Calculated properties

Q: What does r2SCAN meta-GGA give for Zn2Au4CdMgBa2 (C222)?
A: The B_0 is 57 GPa.

Task: estimate the GGA-PBEsol result for Ga2Ir4Cu3 (P-3m1).
Answer: B_0 245 GPa

Task: estimate the GGA-PBEsol result for CdGeTeO6 (P312).
Answer: B_0 130 GPa

Q: What does PET-OMAD-S (machine-learned potential) give for Al2CuTi (P4/mmm)?
A: The B_0 is 114 GPa.

Task: estimate the HSE06 hybrid DFT result for CaLaIrIn (Amm2).
Answer: B_0 56 GPa

Q: What does PET-MAD-S 1.6 (machine-learned potential) give for AuCu2Zn (Pmmm)?
A: The B_0 is 124 GPa.

Q: What does GGA-PBEsol give for TaZrScO6 (P4_2nm)?
A: The B_0 is 209 GPa.

Q: What does r2SCAN meta-GGA give for NiMgP (P4/nmm)?
A: The B_0 is 117 GPa.